Calculated properties

rhombohedral TlTbTe2 [#166]; PBEsol, with HSE06's band energies; electron mobility along c, where the crystal is tetragonal, trigonal or hexagonal: 33 cm²/(V s)